Calculated properties

According to DD-PBE0 on HSE06 geometries, a substitutional La impurity at the Hf site (LaHf) in polar orthorhombic HfO₂ in Pca2₁ (charge +1, spin 1, about C1 symmetry, nucleus: O with 1 O at 2.08 Å and 4 Hf at 2.20 to 2.30 Å, 6.36 Å from the atom with the most spin) (remark: a lower, rearranged state exists; the defect's images may have set the spin's place; the electron may be partly the host's own) has an isotropic hyperfine interaction with the oxygen-17 nucleus of -32.6 MHz, a ¹⁷O anisotropic hfi parameter (A∥ − a)/2 of -31.5 MHz, a ¹⁷O nuclear quadrupole coupling e²Qq/h of -6.12 MHz and an atomic spin population (Voronoi partitioning) of 0.383 electrons.

At the DD-PBE0 on HSE06 geometries level, a Ta–La defect pair (TaHf–LaZr) in hafnium zirconium oxide HfZrO₄ in Pc (polar orthorhombic phase, Hf and Zr in alternate (001) planes, charge -1, spin 1/2, about C1 symmetry, nucleus: O with 1 Ta at 2.05 Å, 1 Zr at 2.15 Å and 1 Hf at 2.17 Å, 2.05 Å from the atom with the most spin) shows an isotropic hyperfine interaction with the oxygen-17 nucleus of 3.73 MHz, a ¹⁷O anisotropic hfi parameter (A∥ − a)/2 of -3.60 MHz, a ¹⁷O nuclear quadrupole coupling e²Qq/h of 2.56 MHz and an atomic spin population (Voronoi partitioning) of 0.039 electrons.